Simulation summary

[HSE06] K2NiF4-type K2ZnF4: theoretical band gap = 6.73 eV
[r²SCAN+rVV10] Ta4NiSi [P4/mcc]: net magnetic moment μ = 0.00 μB/atom
[r2SCAN] CsAuCl6 [R-3m]: r2SCAN high-frequency relative permittivity = 4.33
[r2SCAN] Ca2Fe2VO8 [P1]: formation enthalpy = -2.40 eV atom⁻¹
[r2SCAN] Ti8FeRh3 [P4/mmm]: V/N = 15.0 Å3/atom
[r2SCAN] YCd2As [P4/mmm]: V/N = 23.8 Å3/atom
[r²SCAN+rVV10] MnNi2Be [P4/mmm]: D_calc = 7.43 g/cm³, E_coh per atom = 4.66 eV atom⁻¹, density of states at the Fermi energy = 0.17 per eV per atom
[r2SCAN] Mo2As3 [C2/m]: V/N = 17.4 Å3/atom